Calculated properties

Task: estimate the r2SCAN ΔSCF on r2SCAN+rVV10 geometries result for a surface Ru atom (bonded to 4 H and 9 Ru, and to Si of the adsorbate; 0.3 Å above the adsorbate-free surface's top heavy atom; one of 2 alike) beside intact adsorbed SiH2(NEt2)2 on Ru(0001) with one fcc-bound H atom per top-layer Ru atom (surface coverage 0.63 nm⁻²) (remark: its lab check passed, but had no case like this; at best metastable, as a reacted form is lower).
Answer: core-level Ru 3d5/2 binding energy (from the Fermi level, calibrated to one measured line) 279.97 eV, core-level Ru 3d5/2 binding-energy shift (relative to the substrate's own line) -0.02 eV, initial-state part of the Ru 3d5/2 shift (relative to the substrate's own line) -0.15 eV and final-state (screening) part of the Ru 3d5/2 shift (relative to the substrate's own line) 0.13 eV